With DFT-HSE06, we obtain for the BaSn2Ge2(100) surface [I4/mmm, No. 139] (9.8 Å film) (remark: doubtful) a DOS near EF (about ±0.2 eV) of 0.383 states/eV per atom.

With DFT-r2SCAN, we obtain for the TaNb9(101) surface [P4/mmm, No. 123] (6.4 Å film) a DOS near EF (about ±0.2 eV) of 1.171 states/eV per atom.

Calculations on the IrCo7Ni2(100) surface [C2/m, No. 12] (12.5 Å film) with DFT-r2SCAN yield a DOS near EF (about ±0.2 eV) of 1.008 states/eV per atom, an electron spin polarization in an energy window around EF of -63.75 % and a largest single-site spin moment (m_max) of 2.027 μB.

With HISS, we obtain for the NbMoN(100) surface [P4/nmm, No. 129] (7.7 Å film) a DOS near EF (about ±0.2 eV) of 0.502 states/eV per atom.

With DFT-PBEsol, we obtain for the (11-20) surface of Y4SeS2 [R-3m] (3.8 Å film) a DOS near EF (about ±0.2 eV) of 1.040 states/eV per atom.

With DFT (LDA), we obtain for the Pd2Au3In8(010) surface [Cmmm, No. 65] (13.0 Å film) (remark: doubtful) a DOS near EF (about ±0.2 eV) of 0.393 states/eV per atom.

Calculations on the YScRhPt(110) surface [P4mm, No. 99] (11.7 Å film) with WC (remark: doubtful) yield a DOS near EF (about ±0.2 eV) of 0.549 states/eV per atom.

Calculations on the IrCo3(11-20) surface [P-6m2, No. 187] (5.2 Å film) with DFT-r2SCAN yield a DOS near EF (about ±0.2 eV) of 0.934 states/eV per atom, an electron spin polarization in an energy window around EF of -42.57 % and a largest single-site spin moment (m_max) of 2.169 μB.

Calculations on the (10-10) surface of ZrRuAl [P-62m] (21.0 Å film) with DFT-HSE06 yield a DOS near EF (about ±0.2 eV) of 0.509 states/eV per atom.

Calculations on the Sc6Sn2Si(10-10) surface [P-62m, No. 189] (13.3 Å film) with DFT (LDA) yield a DOS near EF (about ±0.2 eV) of 1.641 states/eV per atom.

With MS-PBEl, we obtain for the (110) surface of AuSn4Sb [C2/c] (11.4 Å film) a DOS near EF (about ±0.2 eV) of 0.452 states/eV per atom.

Calculations on the (010) surface of CuP4 [P21/c] (9.7 Å film) with HISS (remark: doubtful) yield a DOS near EF (about ±0.2 eV) of 0.262 states/eV per atom.

With vdW-DF-C09, we obtain for the (110) surface of WPtNi [I4mm] (7.7 Å film) a DOS near EF (about ±0.2 eV) of 1.014 states/eV per atom.

Calculations on the (001) surface of Mn2Fe [C2/m] (11.2 Å film) with DFT-r2SCAN yield a DOS near EF (about ±0.2 eV) of 1.271 states/eV per atom.

With DFT-HSE06, we obtain for the Cs3PtO4(100) surface [I4/mmm, No. 139] (13.5 Å film) (remark: doubtful: the cells may be in different spin or electronic states, so their differences needn't come from the stated change) a DOS near EF (about ±0.2 eV) of 0.610 states/eV per atom.

Calculations on the Sc4Ru3Si(110) surface [P4/mmm, No. 123] (11.4 Å film) with SG4 yield a DOS near EF (about ±0.2 eV) of 0.624 states/eV per atom.